Within DFT (PBEsol), Ag substituting for Ru (site 2 of 3) in V2Mn3Ru3 (space group R3m) (1 in 12) (remark: doubtful) is found to have a substitution energy E_sub of 1.78 eV.

Within DFT (r2SCAN), a Hf-for-Nb substitution in TiNb2Mo3 (space group P4/mmm) (1 out of 8) is found to have a substitution energy E_sub of 0.46 eV.

C substituting for As (site 6 of 6) in InAl2As3 (space group P1) (1 in 12) was studied in hybrid DFT (HSE06) (remark: doubtful: it includes the strain energy of another functional's geometry), where its substitution energy E_sub equals 3.28 eV.

Within DFT (r2SCAN), a C-for-O substitution (site 2 of 4) in α-copper(II) orthovanadate (1 out of 16) is found to have a substitution energy E_sub of 4.68 eV.

An As-for-S substitution in Ag2CuSbS4 (space group I-42m) (1 out of 16) was studied in DFT (PBEsol), where its substitution energy E_sub equals 0.94 eV.

Within DFT (r2SCAN), a Sn-for-Al substitution in SrTiPt2Al (space group I-4m2) (1 out of 5) is found to have a substitution energy E_sub of 0.57 eV.

An Al-for-Be substitution in BeZn3Te4 (space group P3m1) (1 out of 4) was studied in hybrid DFT (HSE06) (remark: doubtful: it includes the strain energy of another functional's geometry), where its substitution energy E_sub equals 0.98 eV.

A Zn-for-Ga substitution (site 1 of 3) in Ga3AlN3P (space group Pm) (1 out of 12) was studied in PET-OMat-S (machine-learned potential), where its substitution energy E_sub equals 0.67 eV.